DFT results

We ran RPBE//rev-vdW-DF2 on the surface reaction Ta(NH)Br$_3$* → TaBr$_3$* + NH* on the N termination of ε-phase TaN(10$\bar{1}$1) (remark: this method puts whole depositions too far uphill) and found that its reaction energy (each species adsorbed separately) is -0.19 eV.
When the reaction MoOF4 → MoF4* + O* at a full inhibitor layer of butanethiol (bound by BuSH → C4H9* + S* + ½ H2; 2.7 per nm²) on bare W(110) slab (in-plane cell area 1.48 nm²) is calculated with rev-vdW-DF2//r2SCAN+rVV10 (remark: not checked against measurements; the inhibitors move aside, over an unknown barrier), the reaction energy (from the separated reactants to the adsorbed products) is -2.11 eV.
When SiH$_2$Cl* dissociation into SiHCl* and H* on the Si-terminated C49-TiSi$_2$(021) surface (a < c < b) is calculated with r2SCAN+rVV10//rev-vdW-DF2 (remark: not checked against measurements), the reaction energy (each species adsorbed separately) is -0.27 eV.
When the dissociation of adsorbed MoOF$_3$ into adsorbed MoF$_3$ and O on Mo(321) is calculated with r2SCAN+rVV10//rev-vdW-DF2 (remark: this method puts whole depositions too far uphill), the reaction energy (each species adsorbed separately) is -0.25 eV.